Calculated properties

formula  space group  case  theory  remark  result
Ir3Co  -  (100) film, about 8 Å thick, with Fe for the outermost Co  DFT-HSE06  doubtful  work function 5.01 eV
Sr-Mg-Ag-Sn compound SrMg2Ag2Sn2  R-3m  neutral magnesium antisite on the strontium site (MgSr), 28 atoms per supercell  HISS  -  density of electronic states g(E) within roughly 0.4 eV on either side of the Fermi level 0.209 states/eV per atom
SbSiV  P4/nmm  neutral nitrogen at an interstitial site (N_i), relative to the pure elements, supercell of 24 atoms  DFT-PBEsol  -  ΔEf 1.60 eV
Cu-Al compound CuAl5  Pmmm  (110) surface plane, film thickness 11.2 Å  mBEEF  -  work function 4.24 eV